Simulation summary

Within r²SCAN, the (100) face of monoclinic ZrNbCo2 [P21/m] (ZrNb-terminated, with 2 Co beneath) is found to have an isotropic part of the surface stress tensor (positive for tension) of 2.0 N/m. The (101) face of orthorhombic BaZrO3 [Imma] (ZrO2-terminated, with BaO beneath, from the bulk band edges) was studied in HSE06, where its CBM depth below vacuum equals 1.59 eV. Within r2SCAN+rVV10 with HSE06 band edges, Cu on the Mg site in tetragonal Cu2MgGeTe4 [I-42m] is found to have a (0/-) thermodynamic transition level above the valence band edge of 0.05 eV and a (0/-) thermodynamic transition level below the conduction band edge of 0.83 eV. CuGeS3 [P21/m] was studied in r2SCAN+rVV10, where its energy per unit area required to peel a layer from the bulk equals 21.4 meV/Å^2, its exfoliation energy equals 95 meV atom⁻¹, its monolayer DOS at E_F equals 0.25 per eV per atom, its vacuum potential jump across the isolated layer equals 0.20 eV and its geometric thickness of one layer (without vdW radii) equals 2.81 Å. The (100) face of monoclinic NaLaNiWO6 [P21/m] (terminated by 2 O, with O and LaNiW beneath, from the bulk band edges) was studied in r2SCAN+U, where its VBM depth below vacuum equals 6.70 eV. Within r²SCAN, the (001) surface of Ta3B2 [P4/mbm] (ending in 2 Ta over TaB2) is found to have a WF of 4.51 eV. A Ta interstitial in β-Li3TaO4 was studied in HSE06, where its (5+/3+) thermodynamic transition level above the valence band edge equals 3.69 eV, its (5+/3+) thermodynamic transition level below the conduction band edge equals 2.52 eV, its (3+/2+) thermodynamic transition level above the valence band edge equals 4.28 eV, its (3+/2+) thermodynamic transition level below the conduction band edge equals 1.93 eV, its (2+/+) thermodynamic transition level above the valence band edge equals 4.36 eV and its (2+/+) thermodynamic transition level below the conduction band edge equals 1.86 eV. Within r²SCAN, the (10-11) face of rhombohedral Ba4ZrO6 [R-3c] (O-terminated, with Zr beneath and, on the other side, O-terminated, with Ba beneath) is found to have a surface energy γ̄ (mean of top and bottom surfaces) of 0.86 J/m^2, a filled surface-state position with respect to the VB maximum of 0.40 eV, an unoccupied surface-state position below the conduction band edge of 1.05 eV and a mean surface stress (f_xx + f_yy)/2 (tension positive) of -0.7 N/m. The (103) face of tetragonal La2O2Te [I4/mmm] (O-terminated, with La2Te beneath) was studied in r²SCAN, where its E_surf equals 0.68 J/m^2. Within HSE06, the (011) face of monoclinic PbP7 [P21/c] (P-terminated, with Pb beneath, from the bulk band edges) is found to have a VBM depth below vacuum of 4.78 eV. Within HSE06, the As–vacancy complex (As_Si–V_Si) in α-quartz SiO2 [P3221] (remark: As_Si–v_Si(+1) may not be converged) is found to have a pair binding energy (As_Si^+ + V_Si^0 → (As_Si-V_Si)^+, > 0 is attractive) of 0.88 eV. The (10-11) face of rhombohedral SrBi2SnS6 [R3] (terminated by a half-occupied layer of S, with Bi, S and S beneath) was studied in r2SCAN+rVV10, where its WF equals 5.64 eV.